Computed values

bare (010) facet of the β polymorph of Ga2O3, ordered monolayer of the carboxylic acid C19H38O2 (R-COOH → RCOO* + H*, R = octadecyl, H* on a surface anion), packing density 4.37 molecules/nm², 3 per supercell / rev-vdW-DF2 (remark: this kind of calculation missed its lab check) / monolayer thickness d between the uppermost atoms of the uncoated substrate and of the molecules, neglecting H: 20.3 Å
the aqueous half-reaction [WOF4(OH)]⁻ + H⁺ + e⁻ ⇌ [WOF4(H2O)]⁻ / r2SCAN-D4/SMD//B3LYP-D4 with 12 explicit outer waters (remark: the method's mean absolute error on like measurements is 0.30 V) / standard potential E° vs. SHE: -0.43 V
ZnO, Fe interstitial, q = +3, S = 5/2, n_def = 1×10²⁰ cm⁻³, without phonon–carrier scattering, orientational average / PBEsol (partly with r2SCAN force constants) + T-matrix and Boltzmann transport (remark: the same calculation in r2SCAN missed its lab check on dopants that give free carriers; the defect's scattering is probably a little low; leaves out scattering by the defect's spin or reorientation) / phonon thermal conductivity degradation (T = 300 K): 54 % / added lattice thermal resistivity Δ(1/κ_L) at 300 K: 25 m K/kW
clean nickel (111) surface, ordered monolayer of the phosphonic acid C6H7O3P (R-PO(OH)2 → RPO3H* + ½ H2, R = phenyl) / BEEF-vdW on rev-vdW-DF2 geometries (remark: this kind of calculation missed its lab check) / surface coverage that minimizes the energy per molecule (out of 3.21, 3.85 and 4.81): 3.85 molecules/nm²
cubic ZnS (F-43m) doped with Al on 6.25% of the Zn sites (1.6×10²¹ cm⁻³), periodic neutral impurities, r2SCAN lattice of the undoped host, spin-orbit coupling neglected / HSE06 on r2SCAN geometries (remark: this method missed its lab check) / calculated bandgap shift upon doping, measured between the host-like band edges: -0.118 eV
a Si dangling bond (backed by three Si) near the interface of HfSiO4 on Si(001), 0.6 Å into the Si from interface 1, the upper (001) face of Si against HfSiO4, total charge +1, reaction: Si-H + H on an anion → bare Si + H2 / HSE06 (remark: one path at one site in one model; the H2 is bound to the site; this method missed its lab check) / reverse barrier: 0.15 eV
bilayer of GaSe-type Ga2SSe (S-Ga-Ga-Se from the bottom) in AbbA BccB stacking, stacking written from the bottom layer up, anion sites capitalized / rev-vdW-DF2 with spin-orbit coupling (remark: not checked against measurements) / calculated E_gap: 1.57 eV
interstitial Cl in a TiN(001)/a-HfO2/TiN(001) stack, interface #1, 2.3 Å from the electrode's outermost atomic layer, 8.6×10¹³/cm² / LAK (remark: one site in one model; the defect moves or rebonds away from this site) / Bader electrons gained by the electrode from the defect: -0.45 / Bader partial charge of Cl: -0.73 e
reaction Rh(CH2CHCH2)(CO)2* → Rh(CH2CCH2)(CO)2* + H* on Si-terminated MnP-type RhSi(011) (axes b < a < c) precovered with 3.8 CH2CHCH2 per nm², lateral cell area: 1.58 nm² / harmonic transition-state theory on r2SCAN+rVV10//rev-vdW-DF2 (remark: the same calculation in rev-vdW-DF2 missed its lab check on clean surfaces' barriers; the layer has a lower arrangement that the search missed; the surface itself rearranges; the barrier may be too low, as DFT didn't follow the whole path; any barrier to entering the layer is left out; may be too fast, as any rise to the separated fragments isn't counted) / decadic logarithm of the reactive sticking coefficient at 300 °C in the absence of blocking by the layer: -2.5
anatase TiO2 (I41/amd), Bi on Ti's site, net spin 0 μB at charge +1 and 1 μB at charge 0 / r2SCAN (remark: one charge is never the lowest (negative U); the host also self-traps holes; such energies were too low in their lab check) / vertical optical emission energy, defect to valence band, charge 0 before capture: 1.24 eV
rutile GeO2, substitutional Rh on the Ge site, spin state with total moment 2 μB for defect charge +1 and 1 μB for defect charge 0 / HSE06 (remark: such values missed their lab check) / lattice relaxation energy in charge state +1, starting from the relaxed structure of charge state 0: 0.68 eV / Huang–Rhys factor in charge state +1, starting from the geometry of charge state 0: 9.2 / effective vibrational energy ħΩ of the charge +1 state along the +1/0 configuration coordinate: 63 meV / lattice relaxation energy in charge state 0, starting from the relaxed structure of charge state +1: 0.70 eV / Huang–Rhys factor in charge state 0, starting from the geometry of charge state +1: 9.3 / effective vibrational energy ħΩ of the charge 0 state along the +1/0 configuration coordinate: 65 meV
the reaction (CH3)3CNH2* → CH3C(CH2)(CH3)NH2* + H* on Mo(110) precovered with 10.7 F per nm², 1.12 nm² cell / RPBE//rev-vdW-DF2 (remark: the layer has a lower arrangement that the search missed; the layer rearranges into a higher form than its reference, and a lower one may exist) / ΔE_TS relative to the clean surface (gas-phase reference for both): 0.37 eV
SiO2(101) (α-cristobalite, single SiOH: 4.9 nm⁻²), Cr atom (in CrHO3; bonded to 3 O, and to O of the surface) of the adsorbed product of the step O-CrO2Cl* + H2O → O-CrO2(OH)* + HCl (earlier: CrO2Cl2 binds at O-H and loses Cl as HCl), adsorbed at a surface density of 0.61 × 10¹⁴ per cm² / r2SCAN ΔSCF on r2SCAN+rVV10 geometries (remark: not checked against measurements; the product may have lower forms; less sure for a transition metal in a compound) / initial-state ΔBE of Cr 2p3/2 (reference: Cr bonded to 2 O and 2 Cl in CrO2Cl2 vapor): -0.37 eV
clean (111) surface of Cu2O, C atom (bonded to 2 H and 2 C; one of 2 alike) of intact adsorbed Ru(EtCp)2, adsorbed at a surface density of 0.81 × 10¹⁴ per cm² / r2SCAN ΔSCF on r2SCAN+rVV10 geometries (remark: not checked against measurements; another termination may be more stable; the surface is metastable, as it has a lower form) / core-level C 1s binding-energy shift (relative to C bonded to 2 H and 2 C in gaseous Ru(EtCp)2): -0.17 eV / initial-state part of the C 1s shift (relative to C bonded to 2 H and 2 C in gaseous Ru(EtCp)2): 1.18 eV / final-state (screening) part of the C 1s shift (relative to C bonded to 2 H and 2 C in gaseous Ru(EtCp)2): -1.35 eV
baddeleyite-type HfO2, missing O atom neighboring a H interstitial, 3-fold Hf-coordinated O site, mean distance 2.08 Å, total magnetic moment 1 μB for q = +2 and 0 μB for q = +1, metastable configuration for q = +1 / HISS + one-dimensional multiphonon theory with HSE06 coupling (remark: one charge is never the lowest (negative U); the pair isn't bound at some charges; other routes probably dominate; such values missed their lab check badly, and real capture can be far faster) / electron trapping cross-section at 300 K, direct multiphonon mechanism, trap charge +2 before capture: 5.6e-17 cm²
AlN(10-10) passivated with a single OH on every outermost Al and a single H on every outermost N, etch step *Al + *OH + HF(g) + HF(g) → *Al-F + HF(g) + H2O(g) (HF turning OH into H2O, with a second HF as the proton's relay), 0.93 nm² slab model / RPBE//r2SCAN+rVV10 (remark: not checked against measurements; the surface is metastable, as it has a lower form) / activation barrier relative to the adsorbed reactants: 0.50 eV / E_TS (relative to separated reactants): -0.24 eV / backward barrier from the surface-bound products: 0.23 eV / largest forward energy span between any two states of the reaction profile, including desorption: 0.50 eV
amorphous Ga-Zn oxide (Ga:Zn = 2:1), 14 O atoms (those within 4 Å of the defect) at an O vacancy holding one H (charge +1; as H on metal; the missing O was bonded to 2 Ga and 1 Zn; nearest metals Ga at 1.7 Å, Zn at 1.8 Å, Ga at 3.0 Å, Zn at 3.3 Å and Ga at 3.5 Å) / r2SCAN (remark: not checked against measurements; a learned potential made the glass; without the cell's charged background, about 0.2 eV higher per unit of positive charge) / mean initial-state ΔE_B(O 1s) relative to the same atoms with no defect: -0.04 eV
Si2N2O, recoiling O atom, sinoite structure, axes c < b < a, PKA bonded to 2 Si, 200-atom supercell, 0 K, recoil about 3° off [100] and 18° from the nearest bond direction, impact parameter 0.5 Å to the Si atom 1.6 Å ahead / r2SCAN molecular dynamics (remark: not checked against measurements) / excess energy of the relaxed damaged cell over the undamaged cell following a recoil of 35.7 eV: 8.59 eV
hafnon (HfSiO4), substitutional Ni on the Hf site, minimum-energy configuration at every charge state / HSE06 (remark: the supercell may bias an open shell's anisotropy; not checked against measurements) / lowest eigenvalue of the elastic dipole tensor in charge state 0 (positive for lattice expansion): -3.1 eV / middle principal value of the elastic dipole tensor P_ij at q = 0 (positive = expands the crystal): 4.8 eV / largest eigenvalue of the defect force-dipole tensor at charge 0 (positive when the defect expands the lattice): 12.3 eV
flat-held layered hexagonal GaN containing As substituents on 2.08% of anion sites, Ga48N47As supercell, cell shape and volume relaxed to zero stress / LDA (remark: not checked against measurements) / relative energy with respect to the wurtzite phase: 488.3 meV per formula unit
pristine Ru(0001), band of the Ru-O stretch of O bonded to Mo and Ru (mixed with the Mo-Cl stretch of Cl bonded to Mo; one mode per cell) at the reacting site after the step MoO2Cl2 → MoOCl2* + O*, A_cell = 1.0 nm² / PBEsol (remark: not checked against measurements; the product may have lower forms) / infrared intensity I_⊥ (per cell, field perpendicular to the surface plane): 3.9 km/mol
CHCHCHCHCH(ads) → CHCHCHCHC(ads) + H(ads) on RuAl(110) with mixed Al/Ru termination / RPBE//rev-vdW-DF2 (remark: the top lies below the separated reactants or products) / activation barrier relative to the adsorbed reactant: -0.10 eV
(La, H)-codoped Pbcn HfO2 with 6.25% of the cations replaced by La and 3.12% of the anions by H, unstressed, disorder represented by a single Hf30La2O62H2 quasirandom cell / r2SCAN+rVV10 (remark: not checked against measurements) / shortest pseudocubic lattice parameter: 4.957 Å / intermediate pseudocubic lattice parameter: 5.214 Å / long-axis lattice parameter of the pseudocubic cell: 5.696 Å
reaction SiHC(CH3)(NCH3)2* → Me-amd* + SiH* on Co(0001), Me-amd: N,N'-dimethylacetamidinate / RPBE//rev-vdW-DF2 (remark: not checked against measurements) / surface reaction energy ΔE, each adsorbate in its own cell: -1.93 eV
SiH3N(CH3)2* on N(CH3)2-precovered Si-terminated t-MoSi2(112) (4.0 N(CH3)2 per nm²), lateral cell area: 1.24 nm² / r2SCAN+rVV10//rev-vdW-DF2 (remark: the same calculation in rev-vdW-DF2 missed its lab check on clean surfaces) / binding energy to the surface (negative if bound): -0.40 eV
[In(C2H3N3)2(OH)(H2O)3]²⁺ in aqueous solution, octahedral, singlet, ligand bound by 2 ring N, protonated at ring N ×2; ligand, in any protonation state: 1,2,4-triazole / ωB97M-V/SMD//B3LYP-D4 with no outer waters / In–ligand Wiberg bond order (ring N donor): 0.37 / Wiberg bond index (WBI) between In and the hydroxo ligand: 0.59 / indium–water Wiberg bond order (WBO): 0.27
otherwise bare Si0.5Ge0.5(001)-2×1 surface, biaxially strained by −2.0% to match the in-plane lattice of Si, reaction BCl2* → BCl* + Cl* (decomposition of an adsorbed fragment; the group's Cl moves to a surface Si atom that is two bonds from its site, and its B atom bonds to a surface Ge atom that is two bonds from its site) at the two atoms of one dimer (Si-BCl2 and Si-Cl), lateral cell area of 2.36 nm² / RPBE//r2SCAN+rVV10 (remark: not checked against measurements; a state with two lone dangling bonds may have a lower, spin-polarized form; one random arrangement of the alloy) / energy of reaction: 0.60 eV
non-crystalline HfF4, ligand transfer F* + Al(C2H5)3 → C2H5* + AlF(C2H5)2, which hands C2H5 to a top Hf atom (originally bonded to 6 F), A = 1.39 nm² per surface cell / r2SCAN+rVV10 (remark: this method missed its lab check on barriers; a higher saddle may lie on the way; a lower path may exist; a more strongly bound state lies off this path; one site of one small amorphous model) / effective activation energy E_a,eff (largest uphill climb from any state to a later one, desorption included): 2.04 eV
N on O's site in amorphous Ga-Zn oxide (Ga:Zn = 1:2) / r2SCAN (remark: a learned potential made the glass; not checked against measurements, and a related check on crystals missed; a single hole may be bound too weakly) / spread (1σ) of the +1/0 defect transition level over sites: 0.41 eV / spread (1σ) of the 0/-1 defect transition level over sites: 0.27 eV / site-to-site standard deviation of the charge transition level ε(+1/0) relative to the VBM: 0.42 eV / site-to-site standard deviation of the charge transition level ε(0/-1) relative to the VBM: 0.31 eV
O–O bond cleavage (O2* → 2 O*) on Ir(111) at a Cp precoverage of 1.9 per nm², lateral cell area: 1.61 nm² / harmonic transition-state theory on r2SCAN+rVV10//rev-vdW-DF2 (remark: the same calculation in rev-vdW-DF2 missed its lab check on clean surfaces' barriers; the layer has a lower arrangement that the search missed) / log10(k_rev/s⁻¹) at 300 °C, per site at unit coverages: -9.7
an O vacancy with added 2 H near the interface of SiO2 on the polar faces of GaN, 1.4 Å into the amorphous SiO2 from interface 2, the N face, (000-1), of GaN against SiO2 / HISS (remark: one site in one model; includes a wider rearrangement of the stack; not checked against measurements) / reaction energy ΔE of passivation by atom exchange with H2 molecules, for a Fermi level in the middle of the GaN band gap (ΔE < 0 if exothermic): -0.02 eV
single Zr adatom on free-standing graphene containing a reconstructed V2(555-777) divacancy / RPBE on r2SCAN+rVV10 geometries (remark: not checked against measurements; a trap on the path costs more to leave; assumes that the spin changes freely) / through-plane migration barrier across the sheet from the landing site: 4.09 eV